Computed values

r2SCAN run on tetragonal zinc indium gallium telluride (ZnInGaTe₄) (I-4, No. 82) finished: lowest r2SCAN phonon frequency among zone-center optical and cell-doubling modes = 32 cm^-1
r2SCAN+rVV10 run on wurtzite ZnTe (P6₃mc, No. 186) finished: net magnetic moment μ = 0.00 μB/atom
r2SCAN run on BeGeN2 (I-42d), temperature: 300 finished: r2SCAN Boltzmann-transport lattice thermal conductivity κl along the best-conducting direction at 300 K = 88.18 W/(m K), directionally averaged lattice thermal conductivity κl at 300 K for a monoisotopic composition (Peierls–Boltzmann equation, r2SCAN) = 95.26 W/(m K), four-phonon scattering fraction for heat-carrying modes at 300 K from the Boltzmann transport equation with r2SCAN = 1.2 %, κ-weighted median phonon MFP (r2SCAN, BTE, 300 K) = 256.8 nm, r2SCAN-BTE κl ∥ a at 300 K = 74.18 W/(m K), lattice thermal conductivity along the b axis at 300 K (BTE, r2SCAN) = 74.18 W/(m K)
full matrix elements in PBEsol, on HSE06's bands run on tetragonal silver zinc gallium selenide (AgZn₂GaSe₄) (I-42m, No. 121) finished: electron mobility calculated with full electron–phonon matrix elements = 1000 cm²/(V s), mobility of holes computed using the full matrix elements = 65 cm²/(V s)
r2SCAN+U with independent particles and r2SCAN+U's gap run on orthorhombic strontium vanadium oxide (SrV₂O₅) (Pmmn, No. 59) finished: polarization-dependent absorption edge shift = 0.46 eV, high-frequency dielectric constant ε∞ in the independent-particle approximation = 4.54, optical absorption coefficient α at 589 nm = 1.58 per μm, theoretical maximum solar cell efficiency for a film 50 nm thick = 6.9 %
r2SCAN+rVV10 run on orthorhombic Zn₃TeS₂ (Fdd2, No. 43) finished: bulk elastic modulus = 69 GPa
r2SCAN run on tetragonal Cu₂MgSiSe₄ (I-42m, No. 121) finished: fully quasi-harmonic mean linear thermal expansivity at T = 300 K computed with r2SCAN = 9.4 10⁻⁶/K, fraction of the positive contribution to thermal expansion canceled by modes with negative Grüneisen parameters at 300 K (r2SCAN) = 14 %, minimum principal CTE α_min at 300 K (r2SCAN) = 8.3 10⁻⁶/K, maximum coefficient of linear thermal expansion in any direction at 300 K (r2SCAN) = 10.3 10⁻⁶/K, thermal expansion coefficient along the axis of lowest expansion at 300 K calculated with r2SCAN = 8.3 10⁻⁶/K
r2SCAN run on hexagonal gadolinium iron boride (GdFe₄B) (P6/mmm, No. 191), (0001)-oriented surface finished: surface energy σ = 2.33 J/m^2